| compound | symmetry | case | functional | density of states within about 0.2 eV of the Fermi level [states/eV per atom] |
|---|---|---|---|---|
| Ga2MgP2 | R-3m, No. 166 | constrained to the MgGa2As2 lattice | DFT-LDA | 0.092 |